Computed values

amorphous InGaZnO_x (In/Ga/Zn molar ratio 4/1/1), O atom (bonded to 2 In and 1 Ga; 2.68 Å from the defect) at an O vacancy (charge +2; the missing O was bonded to 2 In and 2 Ga; nearest metals Ga at 2.2 Å, In at 2.3 Å, In at 2.5 Å, Ga at 2.8 Å and Zn at 3.3 Å) / HSE06 on r2SCAN geometries (remark: such values missed their lab check; a learned potential made the glass; includes a lasting rearrangement of the glass) / ¹⁷O quadrupolar coupling constant C_Q: 3.37 MHz